Simulation summary

crystal, symmetry, system, theory, remark, result
α-quartz silica, -, "complex of a substitutional phosphorus impurity at the silicon site and a substitutional tin impurity at the silicon site, total magnetic moment 1 μB for q = 0 and 0 μB for q = -1, metastable configuration at q = 0", r2SCAN, "one vibration describes it poorly; such barriers missed their lab check, and real ones can be far lower", "classical barrier for electron capture at charge state 0 (configuration-coordinate diagram) 0.20 eV; activation barrier for capture of an electron at charge 0, Marcus model 0.09 eV; Marcus barrier height for hole trapping at the defect with charge -1 0.98 eV"
bare monoclinic HfO2(-111), -, "gain peak (mostly the antisymmetric deformation of CH3 bonded to N; the lower in wavenumber of 2 such) in the infrared difference spectrum (after less before, reacting groups only, field normal to the surface, 20 cm-1 line width) of the step SiMe2(NMe2)2 → SiMe2(NMe2)* + NMe2*, 1.3 nm² cell", r2SCAN+rVV10, such values missed their lab check in r2SCAN+rVV10; the product may have lower forms, harmonic frequency 1470 cm⁻¹
monoclinic zirconia, P21/c, "complex of a substitutional nitrogen impurity at the oxygen site and a substitutional niobium impurity at the zirconium site, charge 0, on the O site with 4 Zr at 2.15 to 2.27 Å, atom: Nb with 1 N at 1.95 Å and 6 O at 1.97 to 2.26 Å, part of the defect", r2SCAN ΔSCF, "such values missed their lab check, which had only other elements", Nb 3d core-level binding energy shift relative to substitutional Nb on the Zr site in charge state +1 -0.92 eV; Nb 3d initial-state CLS vs. Nb_Zr (q = +1) -0.80 eV; final-state relaxation contribution to the Nb 3d BE shift (reference: Nb on the Zr sublattice at charge +1) -0.12 eV
gaseous AlMeF2, -, name: difluoro(methyl)aluminium, binary-encounter-Bethe (BEB) theory on G0W0 levels//ωB97X-D3(BJ), not checked against measurements, total electron-impact ionization cross section Q_ion(200 eV) 6.48 Å²; total electron-impact ionization cross section Q_ion(500 eV) 4.04 Å²; total electron-impact ionization cross section Q_ion(1000 eV) 2.51 Å²